compound & space group & functional & calculated smallest direct gap [eV] \\
\hline
GaO & Pnnm, no. 58 & HSE & 3.03 \\